Calculated properties

- O vacancy with added H and F near the interface of amorphous HfO2 on amorphous InGaZn4O7, distance from interface 1 into the amorphous HfO2: 0.2 Å: HSE06 (remark: one site in one model; one charge is only metastable; includes a wider rearrangement of the stack; this method missed its lab check) thermodynamic transition level ε(+2/0) relative to the valence band maximum of amorphous InGaZn4O7 3.86 eV